Computed values

Crystal & Symmetry & System & Method & Remark & Result \\
\hline
ReMoTiSe$_6$ & Cm & ε$_{biax}$ = -3.6% in the (010) plane & rev-vdW-DF2 & - & density of states within about 0.2 eV of the Fermi level 0.272 states/eV per atom; energy relative to the unstrained cell 20.50 meV/atom; mean in-plane stress, positive in tension -4.611 GPa \\
Fe$_3$RuTi$_4$ & I4/mmm & I4/mmm ordered phase, 50% dissimilar pairs & PET-OMat-S (machine-learned potential) & - & transverse speed of sound in a polycrystal 3.599 km/s; elastic Debye temperature 503.0 K \\
Al$_3$Cu$_2$IrSc$_3$ & P-62m & - & PBEsol & - & volume 17 Å³ per atom \\
PdFe$_5$Mn$_2$ & Imm2 & - & optPBE-vdW & not the ground state; doubtful: it includes the strain energy of another functional's geometry & formation energy 0.1 eV per atom \\